Computed values

r²SCAN gives an O atom (bonded to 3 In and 1 Zn; 3.33 Å from the defect) at an O vacancy (charge 0; the missing O was bonded to 2 In and 1 Ga; nearest metals In at 2.4 Å, In at 2.5 Å, Ga at 3.1 Å, Ga at 3.4 Å and In at 3.5 Å) in underdense amorphous InGaZnO4 of density 5.24 g/cm³ (remark: such values missed their lab check; a learned potential made the glass) a ¹⁷O quadrupolar coupling constant C_Q of 2.90 MHz and a quadrupole asymmetry parameter η of 0.83.